Relaxed structures from a DFT study of an adatom of I on free-standing monolayer 2H-MoTe2

They can include metastable forms and reference structures, such as a clean host or a free molecule. Learned potentials proposed many of the starting structures, and made any amorphous part.

A slab (IMo36Te72, charge +1, net moment 2 μB), relaxed in HSE06:
109
Lattice="21.0747 0 0 -10.5374 18.2512 0 0 0 20" pbc="T T F"
Te 0.002 2.03 6.764
Te 3.511 2.028 6.771
Te 7.023 2.028 6.763
Te 10.536 2.03 6.761
Te 14.05 2.028 6.769
Te 17.556 2.036 6.759
Te -1.755 5.064 6.775
Te 1.755 5.07 6.766
Te 5.268 5.073 6.763
Te 8.781 5.07 6.762
Te 12.291 5.071 6.762
Te 15.804 5.076 6.762
Te -3.513 8.111 6.766
Te 0 8.113 6.767
Te 3.513 8.111 6.768
Te 7.022 8.111 6.763
Te 10.537 8.114 6.763
Te 14.052 8.112 6.763
Te -5.268 11.155 6.766
Te -1.754 11.152 6.767
Te 1.755 11.153 6.767
Te 5.268 11.155 6.766
Te 8.78 11.155 6.77
Te 12.295 11.151 6.761
Te -7.029 14.197 6.774
Te -3.514 14.194 6.766
Te 0.001 14.196 6.766
Te 3.518 14.197 6.775
Te 7.024 14.193 6.764
Te 10.54 14.194 6.762
Te -8.778 17.236 6.762
Te -5.266 17.237 6.761
Te -1.755 17.235 6.763
Te 1.75 17.236 6.762
Te 5.259 17.239 6.758
Te 8.782 17.237 6.808
Mo 0.038 0.019 8.567
Mo 10.535 0.004 8.552
Mo 17.522 0.024 8.555
Mo 1.751 3.045 8.558
Mo 5.27 3.047 8.553
Mo 8.779 3.041 8.551
Mo 12.291 3.044 8.551
Mo 19.316 3.026 8.56
Mo 15.808 3.054 8.554
Mo 0.004 6.088 8.557
Mo 3.511 6.081 8.555
Mo 7.027 6.084 8.553
Mo 10.536 6.087 8.551
Mo 14.046 6.084 8.552
Mo 17.559 6.084 8.555
Mo -5.269 9.128 8.554
Mo -1.758 9.124 8.556
Mo 1.757 9.126 8.556
Mo 5.27 9.128 8.555
Mo 8.778 9.122 8.553
Mo 12.297 9.125 8.552
Mo -3.51 12.166 8.555
Mo 0 12.17 8.556
Mo 3.511 12.162 8.557
Mo 7.021 12.171 8.558
Mo 10.546 12.171 8.553
Mo 14.046 12.162 8.555
Mo -5.267 15.216 8.555
Mo -1.758 15.208 8.554
Mo 1.755 15.213 8.555
Mo 5.28 15.22 8.56
Mo 8.783 15.166 8.567
Mo 12.286 15.214 8.562
Mo -7.022 18.241 8.553
Mo -3.51 18.249 8.552
Mo 3.503 18.243 8.554
Te 3.516 2.026 10.339
Te 7.025 2.028 10.341
Te 10.536 2.031 10.341
Te 14.047 2.029 10.337
Te -1.756 5.067 10.341
Te 1.757 5.072 10.348
Te 5.27 5.071 10.344
Te 8.782 5.069 10.341
Te 12.29 5.07 10.341
Te 15.801 5.077 10.346
Te -3.515 8.111 10.345
Te 0 8.114 10.347
Te 3.514 8.111 10.344
Te 7.024 8.11 10.344
Te 10.538 8.112 10.341
Te 14.05 8.111 10.342
Te 12.294 11.149 10.346
Te -5.268 11.154 10.344
Te -1.755 11.153 10.345
Te 1.754 11.153 10.347
Te 5.267 11.152 10.348
Te 8.784 11.151 10.34
Te -7.024 14.195 10.342
Te -3.513 14.195 10.344
Te 0 14.197 10.345
Te 3.514 14.197 10.341
Te -5.263 17.24 10.346
Te -1.755 17.237 10.342
Te 1.748 17.239 10.346
Te 8.784 17.235 10.275
Te 0.005 2.04 10.362
Te 17.549 2.043 10.355
Te 7.016 14.186 10.362
Te 10.546 14.179 10.362
Te -8.763 17.239 10.362
Te 5.25 17.241 10.355
I 9.408 16.873 13.242

A slab (IMo36Te72, net moment 1 μB), relaxed in HSE06:
109
Lattice="21.0747 0 0 -10.5374 18.2512 0 0 0 20" pbc="T T F"
Te -0.014 2.022 6.736
Te 3.505 2.027 6.731
Te 7.013 2.021 6.742
Te 10.527 2.021 6.731
Te 14.04 2.021 6.732
Te 17.553 2.021 6.744
Te -1.768 5.064 6.735
Te 1.744 5.058 6.746
Te 5.258 5.066 6.732
Te 8.771 5.064 6.731
Te 12.283 5.063 6.735
Te 15.796 5.063 6.733
Te -3.523 8.105 6.739
Te -0.012 8.104 6.736
Te 3.5 8.104 6.735
Te 7.013 8.106 6.736
Te 10.527 8.105 6.732
Te 14.039 8.105 6.733
Te -5.279 11.146 6.735
Te -1.768 11.147 6.736
Te 1.744 11.146 6.739
Te 5.257 11.147 6.735
Te 8.767 11.145 6.733
Te 12.283 11.149 6.744
Te -7.037 14.185 6.737
Te -3.529 14.191 6.746
Te -0.012 14.188 6.735
Te 3.502 14.188 6.735
Te 7.018 14.191 6.746
Te 10.523 14.185 6.734
Te -5.273 17.231 6.731
Te -1.764 17.229 6.732
Te 1.745 17.229 6.736
Te 5.255 17.229 6.732
Te 8.765 17.23 6.734
Te -8.793 17.23 6.78
Mo 3.542 0.017 8.528
Mo 21.027 0.01 8.537
Mo 1.746 3.021 8.53
Mo 5.253 3.044 8.524
Mo 8.775 3.038 8.52
Mo 12.283 3.033 8.52
Mo 15.791 3.038 8.522
Mo 19.314 3.042 8.527
Mo -0.017 6.079 8.525
Mo 3.507 6.079 8.524
Mo 7.015 6.075 8.521
Mo 10.524 6.079 8.52
Mo 14.041 6.078 8.521
Mo 17.551 6.074 8.523
Mo -1.765 9.12 8.524
Mo 1.745 9.115 8.524
Mo 5.254 9.12 8.522
Mo 8.772 9.12 8.521
Mo 12.283 9.114 8.522
Mo 15.792 9.12 8.523
Mo -3.525 12.155 8.525
Mo -0.014 12.162 8.524
Mo 3.503 12.162 8.523
Mo 7.014 12.155 8.524
Mo 10.515 12.161 8.524
Mo 14.048 12.163 8.527
Mo -5.292 15.21 8.53
Mo -1.763 15.207 8.524
Mo 1.745 15.199 8.522
Mo 5.252 15.206 8.524
Mo 8.781 15.209 8.53
Mo 12.278 15.162 8.537
Mo -3.518 18.236 8.524
Mo -0.012 18.246 8.521
Mo 3.503 18.246 8.521
Mo 7.009 18.235 8.524
Te -8.794 17.23 10.239
Te -0.018 2.033 10.328
Te 3.511 2.037 10.325
Te 7.017 2.023 10.304
Te 10.528 2.022 10.309
Te 14.038 2.022 10.309
Te 17.548 2.021 10.306
Te -1.77 5.067 10.316
Te 1.746 5.062 10.307
Te 5.261 5.069 10.313
Te 8.772 5.064 10.309
Te 12.282 5.063 10.305
Te 15.793 5.063 10.311
Te -3.524 8.105 10.308
Te -0.011 8.105 10.313
Te 3.501 8.105 10.312
Te 7.014 8.105 10.306
Te 10.526 8.104 10.309
Te 14.038 8.103 10.311
Te -5.278 11.142 10.316
Te -1.767 11.146 10.313
Te 1.745 11.147 10.308
Te 5.257 11.146 10.312
Te 8.767 11.142 10.314
Te 12.281 11.144 10.306
Te -7.029 14.177 10.328
Te -3.524 14.189 10.307
Te -0.011 14.189 10.312
Te 3.5 14.188 10.312
Te 7.013 14.188 10.308
Te 10.516 14.172 10.329
Te -5.261 17.232 10.325
Te -1.761 17.231 10.314
Te 1.745 17.231 10.306
Te 5.251 17.23 10.314
Te 8.75 17.23 10.329
I -9.291 16.967 13.269

A slab (IMo36Te72, net moment 1 μB), relaxed in HSE06:
109
Lattice="21.0747 0 0 -10.5374 18.2512 0 0 0 20" pbc="T T F"
Te 0 2.031 6.716
Te 3.508 2.026 6.727
Te 7.022 2.027 6.717
Te 10.534 2.027 6.717
Te 14.048 2.027 6.727
Te 17.556 2.033 6.715
Te -1.759 5.064 6.73
Te 1.754 5.071 6.717
Te 5.266 5.069 6.717
Te 8.778 5.069 6.72
Te 12.291 5.069 6.717
Te 15.802 5.072 6.717
Te -3.515 8.111 6.719
Te -0.003 8.111 6.719
Te 3.509 8.111 6.722
Te 7.022 8.11 6.717
Te 10.535 8.11 6.717
Te 14.048 8.111 6.722
Te -5.271 11.153 6.719
Te -1.759 11.153 6.724
Te 1.753 11.153 6.719
Te 5.264 11.15 6.717
Te 8.778 11.154 6.727
Te 12.293 11.15 6.717
Te -7.032 14.197 6.73
Te -3.516 14.194 6.719
Te -0.002 14.194 6.719
Te 3.514 14.197 6.729
Te 7.02 14.189 6.715
Te 10.538 14.189 6.715
Te -8.778 17.237 6.716
Te -5.269 17.236 6.717
Te -1.759 17.236 6.722
Te 1.75 17.236 6.717
Te 5.26 17.238 6.715
Te 8.778 17.236 6.76
Mo 0.034 0.02 8.515
Mo 7.02 0.001 8.506
Mo 10.536 0.001 8.506
Mo 17.522 0.022 8.513
Mo 1.747 3.049 8.508
Mo 5.271 3.044 8.506
Mo 8.778 3.038 8.505
Mo 12.286 3.044 8.506
Mo 15.809 3.05 8.508
Mo 19.316 3.027 8.512
Mo 0.003 6.085 8.508
Mo 3.51 6.08 8.506
Mo 7.019 6.084 8.505
Mo 10.537 6.084 8.505
Mo 14.046 6.08 8.506
Mo 17.554 6.085 8.508
Mo -5.268 9.127 8.507
Mo -1.759 9.122 8.508
Mo 1.751 9.127 8.507
Mo 5.268 9.125 8.506
Mo 8.778 9.119 8.506
Mo 12.288 9.125 8.506
Mo -3.518 12.168 8.508
Mo 0 12.168 8.508
Mo 3.511 12.161 8.508
Mo 7.012 12.168 8.508
Mo 10.545 12.167 8.508
Mo 14.046 12.161 8.508
Mo -5.267 15.212 8.508
Mo -1.759 15.205 8.507
Mo 1.749 15.213 8.508
Mo 5.279 15.216 8.511
Mo 8.78 15.164 8.513
Mo 12.279 15.216 8.512
Mo -7.024 18.241 8.508
Mo 3.505 18.241 8.509
Te 8.779 17.237 10.214
Te 0.005 2.04 10.311
Te 3.511 2.028 10.289
Te 7.023 2.028 10.295
Te 10.533 2.028 10.295
Te 14.045 2.028 10.289
Te 17.551 2.042 10.31
Te -1.759 5.067 10.29
Te 1.756 5.073 10.298
Te 5.267 5.069 10.295
Te 8.778 5.069 10.29
Te 12.29 5.069 10.295
Te 15.8 5.074 10.298
Te -3.515 8.111 10.297
Te -0.003 8.111 10.297
Te 3.51 8.11 10.291
Te 7.022 8.109 10.295
Te 10.534 8.109 10.295
Te 14.047 8.111 10.291
Te 5.263 11.148 10.298
Te 12.294 11.148 10.298
Te -5.271 11.152 10.297
Te -1.759 11.153 10.293
Te 1.753 11.153 10.297
Te 8.779 11.15 10.289
Te -7.029 14.195 10.29
Te -3.515 14.194 10.297
Te -0.003 14.194 10.297
Te 3.511 14.195 10.29
Te 7.014 14.181 10.309
Te 10.543 14.18 10.31
Te -8.769 17.237 10.31
Te -5.266 17.236 10.298
Te -1.759 17.237 10.291
Te 1.748 17.237 10.298
Te 5.25 17.237 10.309
I 9.02 17.345 13.285

A slab (IMo36Te72, charge -1), relaxed in HSE06:
109
Lattice="21.0747 0 0 -10.5374 18.2512 0 0 0 20" pbc="T T F"
Te -0.01 2.017 6.731
Te 3.494 2.035 6.709
Te 7.01 2.032 6.707
Te 10.526 2.032 6.706
Te 14.043 2.032 6.706
Te 17.559 2.035 6.708
Te -1.763 5.072 6.717
Te 1.741 5.072 6.717
Te 5.253 5.078 6.709
Te 8.768 5.078 6.706
Te 12.285 5.078 6.706
Te 15.8 5.078 6.708
Te -3.521 8.12 6.715
Te -0.011 8.118 6.717
Te 3.499 8.119 6.715
Te 7.011 8.121 6.709
Te 10.527 8.123 6.707
Te 14.043 8.122 6.71
Te -5.281 11.166 6.719
Te -1.768 11.16 6.718
Te 1.745 11.16 6.718
Te 5.259 11.165 6.717
Te 8.766 11.166 6.709
Te 12.288 11.166 6.71
Te -7.05 14.21 6.733
Te -3.529 14.2 6.719
Te -0.011 14.199 6.715
Te 3.507 14.2 6.717
Te 7.029 14.21 6.732
Te 10.527 14.216 6.732
Te -8.804 17.236 6.732
Te -5.282 17.236 6.71
Te -1.768 17.239 6.71
Te 1.746 17.239 6.709
Te 5.261 17.236 6.708
Te 8.783 17.236 6.731
Mo 3.503 0.007 8.488
Mo 7.014 0.004 8.493
Mo 10.527 0.004 8.493
Mo 14.04 0.004 8.491
Mo 17.55 0.007 8.486
Mo 1.745 3.048 8.505
Mo 5.255 3.049 8.493
Mo 8.769 3.048 8.49
Mo 12.284 3.048 8.489
Mo 15.798 3.049 8.491
Mo 19.308 3.048 8.505
Mo -0.011 6.092 8.504
Mo 3.5 6.091 8.499
Mo 7.012 6.091 8.493
Mo 10.526 6.091 8.49
Mo 14.041 6.091 8.493
Mo 17.553 6.091 8.499
Mo -1.766 9.133 8.503
Mo 1.745 9.132 8.503
Mo 5.256 9.133 8.499
Mo 8.768 9.134 8.493
Mo 12.284 9.133 8.493
Mo 15.797 9.133 8.5
Mo -3.522 12.173 8.505
Mo -0.011 12.173 8.503
Mo 3.5 12.173 8.504
Mo 7.014 12.174 8.506
Mo 10.526 12.172 8.488
Mo 14.039 12.174 8.507
Mo -5.28 15.215 8.507
Mo -1.767 15.214 8.5
Mo 1.746 15.214 8.499
Mo 5.258 15.215 8.505
Mo 8.78 15.221 8.533
Mo 12.274 15.221 8.533
Mo 10.527 18.246 8.533
Te -0.011 2.035 10.303
Te 3.503 2.028 10.285
Te 7.012 2.034 10.277
Te 10.527 2.035 10.276
Te 14.041 2.033 10.276
Te 17.55 2.027 10.283
Te -1.768 5.075 10.289
Te 1.746 5.075 10.29
Te 5.258 5.074 10.281
Te 8.771 5.076 10.277
Te 12.282 5.076 10.276
Te 15.795 5.073 10.281
Te -3.524 8.117 10.287
Te -0.011 8.118 10.29
Te 3.503 8.117 10.287
Te 7.016 8.119 10.282
Te 10.526 8.12 10.277
Te 14.037 8.118 10.282
Te -5.281 11.159 10.291
Te -1.767 11.16 10.291
Te 1.745 11.16 10.291
Te 5.259 11.16 10.29
Te 8.777 11.162 10.285
Te 12.276 11.162 10.286
Te -7.035 14.202 10.305
Te -3.524 14.203 10.291
Te -0.01 14.203 10.287
Te 3.502 14.203 10.289
Te 7.014 14.202 10.303
Te 10.527 14.187 10.327
Te -5.285 17.249 10.285
Te -1.769 17.245 10.282
Te 1.748 17.245 10.281
Te 5.263 17.248 10.283
Te -8.779 17.251 10.327
Te 8.758 17.251 10.328
I 10.527 16.229 13.294

A slab (IMo36Te72, charge -1), relaxed in HSE06:
109
Lattice="21.0747 0 0 -10.5374 18.2512 0 0 0 20" pbc="T T F"
Te 0 2.009 6.739
Te 3.504 2.028 6.713
Te 7.02 2.025 6.706
Te 10.538 2.025 6.703
Te 14.056 2.025 6.707
Te 17.572 2.028 6.714
Te -1.751 5.065 6.722
Te 1.752 5.065 6.721
Te 5.263 5.071 6.71
Te 8.779 5.072 6.703
Te 12.297 5.072 6.704
Te 15.813 5.071 6.71
Te -3.509 8.113 6.718
Te 0 8.111 6.721
Te 3.51 8.113 6.717
Te 7.021 8.116 6.71
Te 10.538 8.118 6.707
Te 14.054 8.116 6.71
Te -5.27 11.16 6.721
Te -1.756 11.154 6.721
Te 1.757 11.154 6.721
Te 5.271 11.16 6.721
Te 8.778 11.162 6.714
Te 12.298 11.161 6.714
Te -7.041 14.205 6.739
Te -3.519 14.194 6.722
Te 0 14.192 6.717
Te 3.52 14.194 6.721
Te 7.042 14.205 6.739
Te 10.538 14.211 6.741
Te -8.794 17.229 6.741
Te -5.273 17.23 6.713
Te -1.758 17.231 6.71
Te 1.759 17.232 6.71
Te 5.274 17.23 6.714
Te 8.795 17.23 6.742
Mo 3.515 0.001 8.494
Mo 17.56 0.001 8.496
Mo -1.755 3.042 8.511
Mo 1.756 3.042 8.511
Mo 5.267 3.043 8.494
Mo 8.781 3.042 8.488
Mo 12.294 3.041 8.488
Mo 15.809 3.043 8.495
Mo -3.51 6.084 8.502
Mo 0 6.085 8.508
Mo 3.511 6.085 8.501
Mo 7.024 6.085 8.492
Mo 10.537 6.084 8.488
Mo 14.053 6.085 8.493
Mo -5.267 9.127 8.502
Mo -1.755 9.126 8.507
Mo 1.756 9.126 8.506
Mo 5.267 9.127 8.501
Mo 8.78 9.127 8.494
Mo 12.296 9.127 8.494
Mo -7.024 12.168 8.511
Mo -3.511 12.166 8.508
Mo 0 12.166 8.506
Mo 3.512 12.167 8.508
Mo 7.025 12.168 8.511
Mo 10.538 12.166 8.495
Mo -5.269 15.21 8.511
Mo -1.756 15.208 8.501
Mo 1.757 15.208 8.501
Mo 5.27 15.209 8.511
Mo 8.791 15.214 8.543
Mo 12.284 15.215 8.543
Mo -3.512 18.249 8.494
Mo 0 18.249 8.492
Mo 3.513 18.249 8.494
Mo 10.539 18.24 8.542
Te 0.001 2.03 10.311
Te 3.517 2.023 10.289
Te 7.025 2.028 10.276
Te 10.538 2.029 10.275
Te 14.05 2.028 10.277
Te 17.559 2.024 10.29
Te -1.757 5.07 10.294
Te 1.758 5.07 10.294
Te 5.271 5.068 10.282
Te 8.782 5.069 10.275
Te 12.293 5.069 10.275
Te 15.805 5.068 10.283
Te -3.514 8.111 10.29
Te 0.001 8.112 10.294
Te 3.514 8.111 10.289
Te 7.028 8.111 10.282
Te 10.537 8.112 10.277
Te 14.048 8.111 10.283
Te -5.269 11.152 10.294
Te -1.755 11.153 10.294
Te 1.756 11.153 10.294
Te 5.27 11.152 10.294
Te 8.787 11.153 10.29
Te 12.288 11.152 10.29
Te -7.022 14.195 10.311
Te -3.512 14.197 10.293
Te 0 14.197 10.289
Te 3.512 14.197 10.294
Te 7.023 14.194 10.311
Te 10.538 14.179 10.336
Te -8.766 17.245 10.336
Te -5.27 17.243 10.29
Te -1.757 17.24 10.282
Te 1.757 17.24 10.282
Te 5.271 17.242 10.29
Te 8.768 17.246 10.335
I 10.543 16.22 13.297

A slab (IMo36Te72, charge +1), relaxed in rev-vdW-DF2:
109
Lattice="21.2289 0 0 -10.6145 18.3848 0 0 0 20" pbc="T T F"
Te 0.018 2.068 6.944
Te 17.676 2.067 6.944
Te 7.064 14.273 6.944
Te 10.629 14.273 6.944
Te -8.814 17.365 6.944
Te 5.279 17.365 6.944
Te 3.54 2.043 6.999
Te 7.08 2.045 6.962
Te 10.613 2.045 6.962
Te 14.153 2.043 6.999
Te -1.768 5.094 7.006
Te 1.777 5.117 6.962
Te 5.312 5.108 6.962
Te 8.846 5.107 6.975
Te 12.381 5.108 6.962
Te 15.915 5.117 6.962
Te -3.537 8.17 6.968
Te 0 8.17 6.968
Te 3.539 8.171 6.979
Te 7.078 8.168 6.962
Te 10.614 8.168 6.962
Te 14.153 8.171 6.98
Te -5.307 11.235 6.968
Te -1.769 11.235 6.982
Te 1.77 11.235 6.967
Te 5.303 11.224 6.961
Te 8.846 11.234 6.999
Te 12.39 11.224 6.962
Te -7.086 14.305 7.005
Te -3.538 14.299 6.967
Te 0.001 14.299 6.967
Te 3.55 14.305 7.004
Te -5.294 17.364 6.962
Te -1.768 17.363 6.979
Te 1.757 17.364 6.961
Te 8.847 17.364 7.115
Mo 7.071 0.009 8.781
Mo 10.622 0.009 8.781
Mo 0.151 0.086 8.795
Mo 17.543 0.086 8.795
Mo 19.461 3.006 8.791
Mo 1.747 3.092 8.788
Mo 5.327 3.075 8.782
Mo 8.846 3.056 8.779
Mo 12.365 3.075 8.782
Mo 15.946 3.092 8.788
Mo 0.025 6.134 8.786
Mo 3.544 6.118 8.782
Mo 7.07 6.133 8.779
Mo 10.623 6.133 8.779
Mo 14.148 6.118 8.782
Mo 17.668 6.134 8.786
Mo -5.298 9.197 8.783
Mo -1.768 9.18 8.784
Mo 1.761 9.197 8.783
Mo 5.319 9.193 8.781
Mo 8.846 9.171 8.782
Mo 12.373 9.193 8.782
Mo 3.546 12.233 8.785
Mo 14.147 12.233 8.786
Mo -3.548 12.262 8.783
Mo 0.011 12.262 8.783
Mo 7.041 12.263 8.787
Mo 10.651 12.263 8.787
Mo 8.846 15.149 8.795
Mo -5.289 15.338 8.785
Mo -1.768 15.31 8.782
Mo 1.753 15.338 8.785
Mo 5.358 15.35 8.79
Mo 12.334 15.35 8.791
Mo -7.062 18.35 8.787
Mo 3.526 18.35 8.787
Te 8.847 17.364 10.272
Te 3.548 2.048 10.573
Te 7.083 2.046 10.598
Te 10.61 2.046 10.598
Te 14.145 2.047 10.572
Te 0.026 2.083 10.634
Te 17.668 2.083 10.634
Te -1.768 5.1 10.572
Te 1.782 5.124 10.608
Te 5.314 5.11 10.598
Te 8.846 5.107 10.582
Te 12.379 5.109 10.598
Te 15.911 5.124 10.608
Te -3.538 8.173 10.601
Te 0.001 8.173 10.601
Te 3.54 8.17 10.584
Te 7.078 8.165 10.598
Te 10.615 8.165 10.598
Te 14.152 8.17 10.584
Te -5.305 11.234 10.601
Te -1.768 11.235 10.584
Te 1.769 11.234 10.6
Te 5.299 11.217 10.607
Te 8.846 11.226 10.572
Te 12.393 11.217 10.608
Te -7.081 14.302 10.571
Te -3.536 14.298 10.6
Te -0.001 14.298 10.6
Te 3.544 14.302 10.57
Te 7.054 14.259 10.633
Te 10.638 14.259 10.634
Te -8.797 17.364 10.634
Te -5.285 17.365 10.608
Te -1.768 17.365 10.583
Te 1.749 17.364 10.607
Te 5.261 17.364 10.633
I 8.846 17.364 13.056

A slab (IMo81Te162, charge +1), relaxed in r2SCAN+rVV10:
244
Lattice="31.8562 0 0 -15.9281 27.5883 0 0 0 20" pbc="T T F"
Te 3.545 2.047 7.021
Te 7.088 2.049 6.992
Te 10.624 2.047 6.993
Te 14.159 2.046 6.996
Te 17.694 2.047 6.994
Te 21.229 2.049 6.993
Te 24.772 2.047 7.022
Te 0.018 2.07 6.972
Te 28.298 2.071 6.972
Te -1.77 5.098 7.026
Te 1.781 5.123 6.99
Te 5.318 5.114 6.992
Te 8.855 5.112 6.997
Te 12.391 5.111 6.994
Te 15.926 5.111 6.994
Te 19.463 5.112 6.998
Te 22.999 5.114 6.993
Te 26.536 5.123 6.991
Te -3.54 8.174 6.994
Te 0.001 8.174 6.994
Te 3.545 8.179 6.999
Te 7.085 8.177 6.994
Te 10.622 8.175 6.994
Te 14.158 8.174 6.996
Te 17.695 8.175 6.994
Te 21.233 8.176 6.994
Te 24.773 8.178 6.999
Te -5.311 11.239 6.994
Te -1.769 11.237 6.998
Te 1.772 11.239 6.995
Te 5.313 11.24 6.994
Te 8.851 11.238 6.996
Te 12.389 11.237 6.994
Te 15.927 11.236 6.994
Te 19.466 11.238 6.995
Te 23.005 11.24 6.993
Te -7.08 14.304 6.994
Te -3.539 14.304 6.993
Te 0.001 14.304 6.994
Te 3.541 14.304 6.996
Te 7.08 14.302 6.994
Te 10.619 14.299 6.994
Te 14.158 14.298 6.997
Te 17.698 14.299 6.992
Te 21.237 14.302 6.992
Te -8.849 17.369 6.992
Te -5.31 17.37 6.992
Te -1.769 17.37 6.995
Te 1.771 17.37 6.994
Te 5.311 17.369 6.995
Te 8.848 17.364 6.999
Te 12.388 17.36 6.992
Te 15.928 17.36 6.991
Te 19.469 17.364 6.997
Te -10.619 20.435 6.991
Te -7.08 20.437 6.996
Te -3.539 20.437 6.993
Te 0.001 20.437 6.993
Te 3.542 20.437 6.998
Te 7.08 20.435 6.994
Te 10.612 20.419 6.99
Te 14.158 20.429 7.02
Te 17.704 20.419 6.988
Te -12.398 23.507 7.024
Te -8.848 23.502 6.992
Te -5.308 23.503 6.992
Te -1.769 23.503 6.995
Te 1.77 23.503 6.994
Te 5.309 23.502 6.994
Te 8.859 23.507 7.026
Te 12.375 23.472 6.972
Te 15.942 23.472 6.971
Te -14.127 26.569 6.971
Te -10.601 26.57 6.989
Te -7.072 26.569 6.997
Te -3.537 26.569 6.992
Te -0.001 26.569 6.993
Te 3.534 26.569 6.999
Te 7.062 26.569 6.991
Te 10.586 26.569 6.972
Te 14.158 26.567 7.131
Mo 7.082 0.008 8.79
Mo 10.625 0.005 8.789
Mo 14.159 0.001 8.789
Mo 17.692 0.005 8.79
Mo 21.235 0.008 8.792
Mo 0.143 0.082 8.803
Mo 28.173 0.083 8.803
Mo 30.087 3.013 8.799
Mo 1.752 3.092 8.796
Mo 5.328 3.076 8.792
Mo 8.854 3.065 8.79
Mo 12.389 3.069 8.79
Mo 15.928 3.069 8.79
Mo 19.463 3.065 8.791
Mo 22.989 3.076 8.793
Mo 26.565 3.092 8.797
Mo 0.021 6.135 8.794
Mo 3.548 6.129 8.792
Mo 7.082 6.135 8.79
Mo 10.624 6.134 8.791
Mo 14.159 6.131 8.791
Mo 17.693 6.133 8.791
Mo 21.235 6.135 8.791
Mo 24.769 6.13 8.792
Mo 28.296 6.135 8.794
Mo -5.307 9.197 8.791
Mo -1.769 9.188 8.791
Mo 1.768 9.197 8.791
Mo 5.317 9.199 8.79
Mo 8.852 9.195 8.791
Mo 12.389 9.196 8.791
Mo 15.928 9.196 8.791
Mo 19.465 9.195 8.79
Mo 23 9.199 8.79
Mo -3.542 12.261 8.789
Mo 0.003 12.261 8.79
Mo 3.542 12.259 8.79
Mo 7.08 12.261 8.79
Mo 10.622 12.259 8.79
Mo 14.159 12.256 8.79
Mo 17.696 12.259 8.789
Mo 21.237 12.261 8.789
Mo 24.775 12.259 8.788
Mo -5.309 15.327 8.788
Mo -1.769 15.325 8.788
Mo 1.77 15.327 8.789
Mo 5.313 15.326 8.79
Mo 8.85 15.319 8.79
Mo 12.386 15.322 8.79
Mo 15.931 15.322 8.789
Mo 19.467 15.319 8.788
Mo 23.004 15.326 8.787
Mo -10.617 18.394 8.788
Mo -7.081 18.39 8.787
Mo -3.541 18.393 8.787
Mo 0.002 18.393 8.788
Mo 3.542 18.39 8.789
Mo 7.078 18.394 8.791
Mo 10.624 18.386 8.791
Mo 14.159 18.37 8.791
Mo 17.693 18.386 8.789
Mo 8.856 21.438 8.794
Mo 19.462 21.438 8.792
Mo -8.855 21.461 8.788
Mo -5.308 21.46 8.787
Mo -1.769 21.458 8.788
Mo 1.77 21.46 8.789
Mo 5.316 21.461 8.791
Mo 12.357 21.459 8.796
Mo 15.961 21.459 8.795
Mo 14.159 24.357 8.802
Mo -10.605 24.539 8.792
Mo -7.079 24.521 8.789
Mo -3.54 24.526 8.788
Mo 0.002 24.526 8.789
Mo 3.54 24.521 8.791
Mo 7.066 24.539 8.794
Mo 10.664 24.549 8.799
Mo 17.653 24.549 8.797
Mo -12.374 27.559 8.796
Mo 8.835 27.559 8.797
Te 14.158 26.566 10.267
Te 3.551 2.05 10.569
Te 7.091 2.048 10.589
Te 10.624 2.046 10.586
Te 14.158 2.045 10.584
Te 17.693 2.046 10.587
Te 21.227 2.049 10.59
Te 0.025 2.084 10.622
Te 24.766 2.05 10.57
Te 28.292 2.084 10.623
Te -1.769 5.104 10.567
Te 1.784 5.129 10.598
Te 5.32 5.115 10.59
Te 8.855 5.112 10.583
Te 12.391 5.111 10.587
Te 15.926 5.111 10.587
Te 19.463 5.112 10.584
Te 22.997 5.116 10.59
Te 26.533 5.129 10.598
Te -3.541 8.178 10.59
Te 0.002 8.178 10.59
Te 3.546 8.18 10.582
Te 7.085 8.177 10.587
Te 10.622 8.175 10.587
Te 14.159 8.174 10.586
Te 17.696 8.175 10.587
Te 21.233 8.177 10.587
Te 24.772 8.18 10.582
Te -5.311 11.241 10.585
Te -1.77 11.24 10.582
Te 1.772 11.241 10.586
Te 5.312 11.241 10.586
Te 8.851 11.239 10.584
Te 12.39 11.237 10.587
Te 15.928 11.237 10.586
Te 19.467 11.239 10.583
Te 23.005 11.241 10.585
Te -7.08 14.305 10.581
Te -3.54 14.305 10.583
Te 0 14.305 10.584
Te 3.541 14.305 10.583
Te 7.08 14.302 10.586
Te 10.619 14.299 10.587
Te 14.159 14.299 10.583
Te 17.699 14.3 10.585
Te 21.238 14.302 10.584
Te -8.849 17.369 10.583
Te -5.31 17.37 10.582
Te -1.77 17.371 10.581
Te 1.77 17.37 10.584
Te 5.31 17.368 10.585
Te 8.847 17.363 10.582
Te 12.388 17.358 10.589
Te 15.93 17.358 10.588
Te 19.471 17.363 10.58
Te -10.616 20.433 10.587
Te -7.079 20.436 10.579
Te -3.539 20.436 10.582
Te 0 20.436 10.583
Te 3.54 20.436 10.582
Te 7.077 20.433 10.59
Te 10.609 20.413 10.597
Te 14.159 20.422 10.568
Te 17.709 20.413 10.595
Te -12.392 23.503 10.565
Te -8.845 23.5 10.587
Te -5.307 23.502 10.583
Te -1.77 23.502 10.581
Te 1.768 23.502 10.585
Te 5.306 23.501 10.59
Te 8.854 23.504 10.567
Te 12.366 23.459 10.622
Te 15.952 23.459 10.621
Te -14.11 26.567 10.621
Te -10.594 26.568 10.596
Te -7.071 26.568 10.58
Te -3.537 26.568 10.585
Te -0.002 26.568 10.586
Te 3.532 26.568 10.582
Te 7.055 26.569 10.598
Te 10.572 26.568 10.623
I 14.161 26.565 13.029
